DFT results

Formula, Symmetry, Case, Functional, Surface energy [J/m2]
Ta2PdAl3 intermetallic, No. 194, "(10-10) slab, film 4.5 angstroms in thickness", DFT (PBEsol), 2.32
Sr3PdSn3Bi2 intermetallic, No. 189, "(10-10) slab, film 7.1 angstroms in thickness", r2SCAN meta-GGA, 0.38
InMo4GeC2(11-20) surface, No. 187, film 4.7 angstroms in thickness, DFT (PBEsol), 2.30
V3PO7(11-20) surface, No. 160, film 12.0 angstroms in thickness, HSE06 hybrid DFT, 1.53